Calculated properties

- LiAgPdF6 [P-31c, #163]: HSE06 theoretical E_g 2.2 eV
- CrAl [P4/nmm, #129]: HSE06 theoretical E_g 0.0 eV
- RbNaInBr3 [P2_1/m, #11]: HSE06 theoretical E_g 3.7 eV
- Sr2Ag2SeSF2 [P4mm, #99]: HSE06 theoretical E_g 2.1 eV